Calculated properties

Crystal	Symmetry	Case	Method	Remark	Result	measured
InPO4	I-4	-	HSE06 hybrid DFT	-	calculated widest gap near the Fermi level 5.310 eV; calculated gap between filled and empty levels 5.310 eV	InPO4 (orthorhombic, Cmcm): band gap = 4.5 eV
NaRb₅O₂Te	P4/mmm	neutral Te vacancy, 36-atom supercell, elemental reference states	AM05	doubtful: it includes the strain energy of another functional's geometry	defect formation energy 3.3 eV	-
rock-salt HfC	-	Sn substituting for Hf, 1 out of 16	HSE06 hybrid DFT	-	density of states within about 0.4 eV of the Fermi level 0.101 states/eV per atom	-
SnSi7C2	Cm	neutral Si vacancy (site 6 of 7), 30-atom cell	GFN1-xTB (tight binding)	-	density of states within about 0.4 eV of the Fermi level 0.130 states/eV per atom	-
Pb₅S₂SeTe₂ (010)	Imm2	d_slab = 9.3 Å	GGA-PBEsol	-	surface energy 0.2 J/m2	-
Ti₂TaHfSe₈	C2/m	2D form, 2-layer	r2SCAN+D3(BJ)	-	cleavage energy 0.4 J/m2	-
Zr3TiN4	C2/m	O substituting for N (next to 2 Ti and 4 Zr), 25% O	r2SCAN meta-GGA	-	density of states within about 0.4 eV of the Fermi level 0.383 states/eV per atom	-
orthorhombic MnBiO₃	-	-	r2SCAN meta-GGA	-	lattice constant a 5.631 Å; lattice constant b 7.778 Å; lattice constant c 5.422 Å; density 8.725 g/cm³; mean distance to the nearest neighbour 2.065 Å; shortest distance between two atoms 2.001 Å	MnBiO3 (perovskite): density = 8.43 g/cm³ (from unit-cell volume)
ZrTl₂Br₆ (110)	C2/m	d_slab = 11.9 Å	LAK	doubtful: the cells may differ in a second way, such as a distortion that only some of them made, so their differences needn't come from the stated change	electron affinity 4.0 eV	-
La2Rh2Au	Cmmm	(110) surface, 11.4 Å film	r2SCAN+SOC	doubtful: it includes the strain energy of another functional's geometry	surface energy 1.2 J/m2	-
K2SCl6	Fm-3m	Se substituting for Cl, 1 in 24	r2SCAN meta-GGA	-	substitution energy 2.2 eV	-
NiPdGe₂	P2₁/m	-	GGA-PBEsol	-	volume 14 Å³/atom	-
CaMgSn6	P4/mmm	Hf substituting for Ca, 1 in 4	HSE06 hybrid DFT	-	density of states within about 0.4 eV of the Fermi level 0.391 states/eV per atom	-
PbSnZn₄Te₈	Amm2	-	GGA-PBEsol	-	density of states within about 0.4 eV of the Fermi level 0.263 states/eV per atom; energy of mixing from Zn2PbTe4 and Zn2SnTe4 in the I-42m structure 2.237 meV/atom	-
Ga₂PdHf₆	P-62m	-	GGA-PBEsol	-	density of states within about 0.2 eV of the Fermi level 0.914 states/eV per atom	-
GaNi₃La₂Ge₄	P-4m2	neutral antisite Ge on the Ni sublattice (4-fold site), supercell of 30 atoms	r2SCAN+rVV10	-	density of states within about 0.4 eV of the Fermi level 0.338 states/eV per atom	-
TiYGe	I4/mmm	-	r2SCAN meta-GGA	-	energy of formation -0.8 eV/atom	-
Mg4Cu5Zn	P4/mmm	(110) surface, 6.5 Å film	GGA-PBEsol	doubtful	density of states within about 0.2 eV of the Fermi level 0.316 states/eV per atom	-
ScTeI	-	S substituting for Te in a sheet, 1 in 12	r2SCAN meta-GGA	-	lattice constant a 4.093 Å; lattice constant b 5.784 Å; height between the outermost atoms 6.445 Å; mean distance from the doped site to its 4 nearest neighbours 2.649 Å; change in area per atom -1.310 %	-
B5P2AsSb2	C2	(100) surface, 15.3 Å film	HSE06 hybrid DFT	doubtful: it includes the strain energy of another functional's geometry	surface energy 2.0 J/m2	-
SnInAu	F-43m	neutral interstitial He, supercell of 24 atoms	r2SCAN meta-GGA	doubtful	density of states within about 0.4 eV of the Fermi level 0.284 states/eV per atom	-
Sc2Ru3Co	R-3m	Fe substituting for Co, 1 in 4	r2SCAN meta-GGA	-	density of states within about 0.4 eV of the Fermi level 0.849 states/eV per atom; spin polarisation near the Fermi level -16.58 %; net spin moment of the cell 5.177 μB; largest spin moment on one atom 2.730 μB	-
TiAg₂MgS₄	I-4	As substituting for S, 1 out of 16	GGA-PBEsol	-	substitution energy 2.5 eV	-
Ga₆PAs₅	P-4m2	neutral antisite Ga on the As sublattice (site 3 of 3), 24-atom supercell, elemental reference states	r2SCAN meta-GGA	-	defect formation energy 2.3 eV	-